Computed values

* monoclinic NiTa2Se6 [C2/m, #12], pressure: 0.5 GPa: r²SCAN+rVV10 volume 21.5 A^3/atom